A Ga atom (bonded to 5 O; to 4 O without the defect; 2.44 Å from the defect) at interstitial H (charge -1; as a hydroxyl; nearest metals Ga at 2.4 Å, Zn at 2.6 Å, In at 2.8 Å, Zn at 3.3 Å and Zn at 3.4 Å) in underdense amorphous InGaZnO4 of density 4.75 g/cm³ was studied in DFT-r2SCAN (remark: not checked against measurements; a learned potential made the glass; metals trap two of the electrons, and in HSE06 such forms are almost never as stable as charge +1; includes a lasting rearrangement of the glass; without the cell's charged background, about 0.2 eV higher per unit of positive charge; with the core hole its sign may differ), where its initial-state chemical shift of the Ga 1s binding energy from its mean in the defect-free film equals -0.05 eV and its ΔEB(Ga 1s, initial state) with respect to the same site in the defect-free cell equals -0.41 eV.